## cubic perovskite RbCdF3
MS-B86bl results
median energy of optical transitions: 13.79 eV

## cubic perovskite TlCaF3
HSE06+BSE results
median energy of optical transitions: 6.825 eV